DFT results

As3InS6 [Cmc21]; PET-MAD-S 1.6 (machine-learned potential); K_0 14 GPa
orthorhombic CdTiO₃ [Pnma], uniaxially strained by -1.6% along [001]; DFT-r2SCAN; absorption edge at α = 10 μm⁻¹ 3.043 eV; spectral reflectance at 589 nm 21.46 %; refractive index at 589 nm 2.726; k at 589 nm 0.000; refractive index at 193 nm 1.841; k at 193 nm 1.134
CuHg₂GaTe₄ [I4̄2m]; PET-OMat-S (machine-learned potential); volume 32 Å³ per atom
ordered Sn₀.₅Si₀.₅O₂ [P4₁22]; WC (remark: doubtful: it includes the strain energy of another functional's geometry); E_form -1.9 eV per atom
RhCu₇ [Fm3̄m], +1% isotropic strain within the (001) plane; GFN1-xTB (tight binding); strain-induced change in total energy 0.626 meV per atom; average in-plane stress (σ_xx + σ_yy)/2 (tensile > 0) 0.643 GPa
CsGeBiI₆ [P312]; TASK; computed band gap 3.3 eV
ordered HgSe₀.₇₅Te₀.₂₅ [R3m], +2% biaxial strain parallel to (0001), zero out-of-plane strain; AM05; computed band gap 0.0 eV
MnRh₂WO₈ [Cmmm], -2.4% isotropic strain within the (100) plane; OFR2; computed band gap 0.0 eV
Pb₄MgS₂Se₃ [R3̄m]; r2SCAN+SOC (remark: doubtful: the gap is so narrow that the bands may be inverted); directionally averaged hole effective mass (harmonic mean) 0.092 mₑ
ordered Hf₀.₁₂₅Ti₀.₈₇₅O₂ [P1], uniaxially strained by +2% along [001]; GFN1-xTB (tight binding) (remark: doubtful); CBM effective mass 3.46 mₑ
Zr₃Pt₂NiGe₃ [P3m1], +1% isotropic strain within the (112̄0) plane; DFT-HSE06; computed band gap 1.0 eV
Ba₂Li₂HfS₅ [C2/m]; r2SCAN+rVV10; volume 23 Å³ per atom